Calculated properties

| Crystal | Space group | Functional | Ac 6d partial density of states at the Fermi level per eV per Ac atom | Ac 5f partial density of states at the Fermi level per eV per Ac atom | In 5s partial density of states at the Fermi level per eV per In atom | In 5p partial density of states at the Fermi level per eV per In atom |
|---|---|---|---|---|---|---|
| In2Mg6Ac | P4/mmm, No. 123 | DFT (r2SCAN) | 0.75 | 0.089 | 0.060 | 0.34 |